DFT results

Formula, Case, Theory, Remark, Result
gas-phase oxidative addition CoCp(CO) + GeH4 → CoH(GeH3)Cp(CO), -, ωB97M-V//ωB97X-D3(BJ), this method missed its lab check on transition metals' reaction enthalpies, reaction enthalpy at 298 K -62.6 kJ/mol; Gibbs energy of reaction at 100 °C and 1 bar -2.1 kJ/mol; Gibbs energy of reaction at 200 °C and 1 bar 14.1 kJ/mol; Gibbs energy of reaction at 300 °C and 1 bar 30.3 kJ/mol; Gibbs energy of reaction at 400 °C and 1 bar 46.2 kJ/mol
the gas-phase protolysis Ir(acac)3 + CH3OH → Ir(CH3O)(acac)2 + Hacac, "Hacac: acetylacetone (enol), acac: acetylacetonate", ωB97M-V//ωB97X-D3(BJ), this method missed its lab check on transition metals' reaction enthalpies, reaction enthalpy at 298 K 173.0 kJ/mol; Gibbs energy of reaction at 100 °C and 1 bar 154.5 kJ/mol; Gibbs energy of reaction at 200 °C and 1 bar 149.0 kJ/mol; Gibbs energy of reaction at 300 °C and 1 bar 143.5 kJ/mol; Gibbs energy of reaction at 400 °C and 1 bar 137.9 kJ/mol
the gas-phase ligand exchange TiHF3 + SiH4 → TiH2F2 + SiH3F, -, ωB97M-V//ωB97X-D3(BJ), not checked against measurements, reaction enthalpy at 298 K 88.8 kJ/mol; Gibbs energy of reaction at 100 °C and 1 bar 82.4 kJ/mol; Gibbs energy of reaction at 200 °C and 1 bar 80.7 kJ/mol; Gibbs energy of reaction at 300 °C and 1 bar 78.9 kJ/mol; Gibbs energy of reaction at 400 °C and 1 bar 77.2 kJ/mol
the gas-phase silylation MoI4 + SiHCl3 → Mo(SiCl3)I3 + HI, -, PBE0-D3(BJ)//ωB97X-D3(BJ), not checked against measurements, reaction enthalpy at 298 K 81.8 kJ/mol